DFT results

According to RPBE on r²SCAN geometries, Mn in solid solution in ditungsten carbide (P-31m) (rich limits set by the pure elements or spontaneous vacancies, ignoring other compounds) (remark: the same calculation in r2SCAN missed its lab check; this route is in doubt) has an equilibrium E_a for W-vacancy-assisted diffusion from the ground-state site, W-rich of 3.89 eV and an equilibrium activation energy for diffusion by the W vacancy mechanism, relative to its most stable site (C-rich limit) of 3.84 eV.